DFT results

Calculations on the BN/In2Se3-down vdW heterojunction with r2SCAN+rVV10 with HSE06 band edges (remark: this method failed a lab check: barrier for holes) yield an Ev(In2Se3-down) - Ev(BN) of 1.19 eV.

With r2SCAN+rVV10 with HSE06 band edges, we obtain for F-43m BeSe(110) on R-3m Sb2Te3(0001) an Ev(BeSe) - Ev(Sb2Te3) of -1.66 eV and an Ec(BeSe) - Ec(Sb2Te3) of 1.46 eV.

Calculations on TiAlN2 (001) [rock salt (100)] grown on Co2Si (001) with r2SCAN+rVV10 yield a work of separation (WoS) of 3.23 J/m^2, a d_min (film–substrate) of 1.87 angstrom and a contact potential difference of -3.06 eV.

With r2SCAN+rVV10, we obtain for Pt (100) grown on SrMoO4 (001) (remark: this method failed a lab check: work of separation) a work of separation (WoS) of 0.849 J/m^2.